Computed values

Formula, Space group, expt., Functional, Remark, Result
BiSbS₃, "Pnma, #62", -, HSE06, -, calculated smallest direct gap 1.79 eV
MnPt₃Sb₈, "R-3, #148", -, r²SCAN, -, magnetic moment per atom 0.00 Bohr magnetons per atom
ScNbSe₄, "P2/m, #10", -, r²SCAN, the magnetic order is undecided, magnetic moment per atom 0.01 Bohr magnetons per atom
CeMgNi₄, "F-43m, #216", -, r²SCAN, -, magnetic moment per atom 0.00 Bohr magnetons per atom
Li₂Ti₂NbF₁₅, "I4/m, #87", -, r2SCAN+rVV10, -, theoretical density 3.19 g/cm^3; atomization energy per atom 5.14 eV/atom
CuMn₃Ge₄O₁₂, "Immm, #71", -, r²SCAN, -, magnetic moment per atom 0.20 Bohr magnetons per atom
Sr2PdN2, Cmc21, -, HSEsol, -, cell volume per atom 15.6 Å³ per atom
U₄Zn₇Ga₆, "Im-3m, #229", -, PBE, -, theoretical density 9.43 g/cm^3; atomization energy per atom 2.92 eV/atom; DOS at the Fermi level 1.30 per eV per atom
inverse spinel NiFe₂O₄, "Imma, #74", -, r²SCAN, -, exchange splitting of the conduction band minimum 0.92 eV
Hg₃S₂I₂, "R-3m, #166", -, r²SCAN, -, magnetic moment per atom 0.00 Bohr magnetons per atom
NaB₂AsO₆, "C2/c, #15", -, r²SCAN, -, ΔEf -1.96 eV/atom
Ba₄NI₂Cl₃, "C2, #5", -, r²SCAN, -, calculated hydrostatic band-gap deformation potential (∂Eg/∂ ln V) 3.80 eV; band gap pressure coefficient -209.2 meV per GPa; calculated dE_g^dir/d ln V 3.54 eV
FeSe, "P4/nmm, #129", -, HSE06, -, calculated Eg 1.65 eV
MnNiBe₂As, "P4/nmm, #129", -, "the learned potential PET-OMATPES, at its own relaxed structure and not DFT's", -, equilibrium volume predicted by a machine-learned interatomic potential 11.80 Å³ per atom; MLFF formation energy at the MLFF-optimized geometry -0.271 eV/atom; ML-predicted energy above hull at the ML-relaxed geometry 152 meV per atom
Sr₂AsF, "Pmmn, #59", -, r²SCAN, -, theoretical density 3.91 g/cm^3; energy relative to the most stable decomposition products 171 meV per atom; atomization energy per atom 4.10 eV/atom
RbI, "P6₃/mmc, #194", "RbI (Fm-3m): cohesive energy 2.7 eV per atom; RbI (cubic, Fm-3m): density 3.55 g/cm³ (298 K)", r²SCAN, -, theoretical density 2.78 g/cm^3; atomization energy per atom 2.66 eV/atom